crystal, space group, method, result
SnMoO2, P2/c, r2SCAN+U, principal component of the electric field gradient at the oxygen site 1.29 ×10²¹ V/m²; EFG asymmetry parameter η at the O site 0.28; magnitude of e²qQ/h at the O site 0.802 MHz; highest-frequency O NQR line 0.237 MHz
Bi1 Ga2 In1 S6, No. 15, r²SCAN, 6s-projected electron count per Bi site in the occupied bands 2.0; centre of gravity of the occupied Bi 6s states with respect to the top of the valence band -9.79 eV; 6p-projected electron count per Bi site in the occupied bands 2.1; 5s-projected electron count per In site in the occupied bands 0.9; centre of gravity of the occupied In 5s states with respect to the top of the valence band -6.35 eV; 5p-projected electron count per In site in the occupied bands 1.5
lithium propionate (C3H5LiO2), No. 14, r2SCAN + SOC, r2SCAN band gap with spin-orbit coupling 5.70 eV
F1 K5 O13 Si4 Y2, No. 11, r²SCAN, average QTAIM charge of K 0.86 e; average QTAIM charge of Y 2.31 e; average QTAIM charge of Si 3.31 e; average QTAIM charge of O -1.64 e; average QTAIM charge of F -0.86 e
Co2 Cu1 Hf4 Ir1, No. 166, r²SCAN, average Bader volume of Hf 13.9 Å3; average Bader volume of Co 17.3 Å3; average Bader volume of Ir 25.1 Å3; average Bader volume of Cu 17.2 Å3
Pt5 Si1, No. 12, r²SCAN, N_5d(EF) of Pt in states/(eV·Pt atom) 0.69; N_3p(EF) of Si in states/(eV·Si atom) 0.15
Ca3Pd4Ga4, I-43m, r²SCAN, L* 78; a* value 16; yellowness (b*) 5; metric chroma C*ab 17
Eu1 O9 Ra3 Ta2, No. 164, r²SCAN, volume 15.7 Å3/atom
Ba2 O6 Pt1 Zr1, No. 225, r2SCAN shifted to the HSE06 gap, threshold energy for direct absorption of 10 per micrometer 4.52 eV; α_direct at λ = 589 nm 0.00 per μm; η_max of an ideal 0.5 μm thick solar cell (direct transitions only) 0.7 %
α-silver gallium oxide, No. 166, r²SCAN, 2p-projected electron count per O site in the occupied bands 5.0; centre of gravity of the occupied O 2p states with respect to the top of the valence band -3.62 eV
Ga5 Ir6 Sc1, No. 65, r²SCAN, R at λ = 450 nm 43 %; R at λ = 550 nm 44 %; R at λ = 633 nm 47 %; R at λ = 650 nm 47 %
Cl6 Cs1 K2 Pu1, No. 146, r2SCAN+U, plutonium site moment 4.73 Bohr magnetons
CsK2CuS2, Pnnm, r2SCAN+rVV10, volume 30.3 Å3/atom
Ga1 Sr2 Zn3, No. 8, r²SCAN, L* 83; a* value -3; yellowness (b*) 7; metric chroma C*ab 8
Co3 La4 Ni1 O12, No. 2, r2SCAN+U, elastic tensor component C45 1.4 GPa; elastic tensor component C46 -3.0 GPa; elastic tensor component C56 1.9 GPa
Ti2W, P-3m1, r²SCAN, bare conduction-electron plasma energy Ep 4.52 eV; smallest eigenvalue of the unscreened plasma frequency tensor 4.04 eV; lowest bulk plasmon energy 9.84 eV; localised surface plasmon Q factor (−ε1/ε2) for 633 nm light 0.23; fraction of incident sunlight absorbed by an opaque specimen 38 %; visible light transmittance of a 10 nm film 29 %